First-principles data

- rutile GeO2, Y on the Ge site (Y_Ge), charge +1, spin 1, about C2v symmetry, nucleus: Ge with 6 O at 1.83 to 1.98 Å, 1.98 Å from the atom with the most spin, mean of 2 alike: HSE06 (remark: the isotropic part lacks core polarization) isotropic ⁷³Ge hyperfine coupling a 3.56 MHz, axial ⁷³Ge hyperfine coupling b (A∥ = a + 2b) 0.09 MHz
- diamond-cubic Ge [Fd-3m], Cu on Ge's site, at the measured lattice, charge -2, spin 1/2, about Cs symmetry, nucleus: Ge with 4 Ge at 2.45 to 2.46 Å, 4.1 Å from the atom with the most spin, mean of 2 alike: PBEsol on HSE06 geometries (remark: probably depends on the cell's size; sensitive to the k-mesh; the isotropic part lacks core polarization) isotropic ⁷³Ge hyperfine coupling a -5.53 MHz, axial ⁷³Ge hyperfine coupling b (A∥ = a + 2b) -1.64 MHz
- zincblende Si0.5Ge0.5 [F-43m], Hg on the Si site (Hg_Si), an ordered alloy, charge +1, spin 3/2, about Td symmetry, nucleus: Ge with 3 Si at 2.38 Å and 1 Hg at 2.59 Å, 2.59 Å from the atom with the most spin, mean of 4 alike: PBEsol on HSE06 geometries (remark: the ground state is unsure; probably depends on the cell's size; sensitive to the k-mesh; the isotropic part lacks core polarization) isotropic ⁷³Ge hyperfine coupling a -3.45 MHz, axial ⁷³Ge hyperfine coupling b (A∥ = a + 2b) -2.78 MHz